HISS run on NaLaTl2I6 (R3), Li substituting for Na, 1 in 4 finished: calculated widest gap near the Fermi level = 4.367 eV, calculated gap between filled and empty levels = 4.367 eV
rev-vdW-DF2 run on trigonal Ba2SeH2 (#164), H(i) (q = 0) defect, supercell size: 30 atoms finished: calculated widest gap near the Fermi level = 2.110 eV, calculated gap between filled and empty levels = 0.000 eV